Calculated properties

Task: estimate the DFT-PBEsol result for InNO2 in No. 152.
Answer: C33 42.36 GPa, C44 9.85 GPa, Poisson's ratio (Voigt–Reuss–Hill average) 0.335, longitudinal sound velocity v_l (polycrystalline) 2.764 km/s, transverse elastic wave velocity in the polycrystal 1.375 km/s and Debye temperature (elastic) 187.3 K

Q: What does DFT-PBEsol give for CrIr5V4 in No. 123?
A: The C33 is 440.7 GPa, the C44 is 170.8 GPa, the Poisson's ratio (Voigt–Reuss–Hill average) is 0.300, the longitudinal sound velocity v_l (polycrystalline) is 5.721 km/s, the transverse elastic wave velocity in the polycrystal is 3.056 km/s and the Debye temperature (elastic) is 429.0 K.

Task: estimate the DFT-HSE06 result for Ga3NiSr in No. 107.
Answer: C33 109.1 GPa, C44 40.96 GPa and Poisson's ratio (Voigt–Reuss–Hill average) 0.277

Q: What does DFT-r2SCAN give for Cu2SnSr in No. 194?
A: The C33 is 83.88 GPa, the C44 is 14.62 GPa, the Poisson's ratio (Voigt–Reuss–Hill average) is 0.283, the longitudinal sound velocity v_l (polycrystalline) is 3.920 km/s, the transverse elastic wave velocity in the polycrystal is 2.157 km/s and the Debye temperature (elastic) is 252.3 K.

Q: What does DFT-PBEsol give for N7Ti2Zr5 in No. 166?
A: The C33 is 450.7 GPa, the C44 is 200.9 GPa and the Poisson's ratio (Voigt–Reuss–Hill average) is 0.245.

Task: estimate the DFT-PBEsol result for Nb4WMo5 in P4/mmm.
Answer: C33 430.2 GPa, C44 82.57 GPa, Poisson's ratio (Voigt–Reuss–Hill average) 0.316, longitudinal sound velocity v_l (polycrystalline) 5.997 km/s, transverse elastic wave velocity in the polycrystal 3.112 km/s and Debye temperature (elastic) 410.2 K

Task: estimate the DFT-r2SCAN result for Ca2In8Pd in No. 123.
Answer: C33 81.02 GPa, C44 28.10 GPa and Poisson's ratio (Voigt–Reuss–Hill average) 0.292

Task: estimate the DFT-PBEsol result for Ir5Rh3 in No. 123.
Answer: C33 570.4 GPa, C44 251.0 GPa and Poisson's ratio (Voigt–Reuss–Hill average) 0.247

Task: estimate the DFT-PBEsol result for Cu5Ni2Pt in No. 139.
Answer: C33 238.2 GPa, C44 110.2 GPa, Poisson's ratio (Voigt–Reuss–Hill average) 0.347, longitudinal sound velocity v_l (polycrystalline) 5.054 km/s, transverse elastic wave velocity in the polycrystal 2.444 km/s and Debye temperature (elastic) 361.6 K

Q: What does DFT-r2SCAN give for CuIr2Nb in No. 139?
A: The C33 is 367.4 GPa, the C44 is 142.9 GPa and the Poisson's ratio (Voigt–Reuss–Hill average) is 0.323.

Q: What does DFT-HSE06 give for AlAu4Ba2Ge3 in No. 115?
A: The C33 is 103.5 GPa, the C44 is 44.74 GPa and the Poisson's ratio (Voigt–Reuss–Hill average) is 0.284.

Q: What does DFT-HSE06 give for NiPt2Y3 in No. 123?
A: The C33 is 179.4 GPa, the C44 is 36.04 GPa and the Poisson's ratio (Voigt–Reuss–Hill average) is 0.319.